DFT results

Calculations on Al2Sn2Se5 in C2/m, monoclinic with r2SCAN+rVV10 yield a C46 of -3.8 GPa.
Calculations on BiTeO4 in C2, monoclinic with r2SCAN meta-GGA yield a C11 of 160 GPa, a C12 of 44.1 GPa, a C13 of 82.7 GPa, a C22 of 108 GPa, a C23 of 56.7 GPa and a C33 of 120 GPa.
Calculations on BiTiNbO6 in P1 with r2SCAN meta-GGA yield a C24 of 10.8 GPa, a C25 of 15.0 GPa, a C26 of 4.0 GPa, a C34 of 25.1 GPa, a C35 of -24.1 GPa and a C36 of -9.8 GPa.
Calculations on BaMgGe2 in Pnma with r2SCAN meta-GGA yield a C44 of 35.4 GPa, a C55 of 31.5 GPa and a C66 of 48.0 GPa.
With r2SCAN meta-GGA, we obtain for MgZnGe in Pnma, orthorhombic a C44 of 17.3 GPa, a C55 of 40.6 GPa and a C66 of 12.5 GPa.
With r2SCAN meta-GGA, we obtain for manganese distannide (MnSn2) in I4/mcm, tetragonal a C11 of 117 GPa, a C12 of 31.9 GPa, a C13 of 24.6 GPa, a C33 of 108 GPa, a C44 of 36.6 GPa and a C66 of 44.7 GPa.
Calculations on Ba3Ag4Zn2 in C2/m with r2SCAN meta-GGA yield a C11 of 47.4 GPa, a C12 of 30.6 GPa, a C13 of 25.1 GPa, a C22 of 58.6 GPa, a C23 of 31.5 GPa and a C33 of 50.1 GPa.
Calculations on Ca2Cu3 in Immm, orthorhombic with r2SCAN meta-GGA yield a C11 of 104 GPa, a C12 of 54.0 GPa, a C13 of 36.0 GPa, a C22 of 92.0 GPa, a C23 of 32.0 GPa and a C33 of 71.5 GPa.